Computed values

According to HSE06, a (001)-oriented surface of CuGaOS [No. 14] (14.7 Å film) has an average nearest-neighbour interatomic distance of 2.031 Å, a vertical distance between the film's topmost and bottommost nuclei of 15.18 Å and a separation of the closest pair of atoms of 1.769 Å.